{"compound": "HfMoSe4", "space_group": "P-3m1", "method": "PBE+D3(BJ)", "electronic DOS in a window of about ±0.4 eV centered on the Fermi energy [states/eV per atom]": 0.191}
{"compound": "C15 EuAl₂", "system": "Al_Eu×, cell size N_atoms = 24", "method": "PBEsol", "electronic DOS in a window of about ±0.4 eV centered on the Fermi energy [states/eV per atom]": 1.297, "near-E_F spin polarization [%]": 60.58, "net spin magnetisation per cell [μB]": 48.93, "maximum local spin moment [μB]": 6.524}
{"compound": "AgAl₆", "space_group": "#148", "method": "LDA", "electronic DOS in a window of about ±0.4 eV centered on the Fermi energy [states/eV per atom]": 0.379}
{"compound": "hR3-calcium disilicide", "system": "Ga_Si, 1-in-32 doping, with -1.2% equibiaxial strain parallel to (0001)", "method": "PBEsol", "electronic DOS in a window of about ±0.4 eV centered on the Fermi energy [states/eV per atom]": 0.221}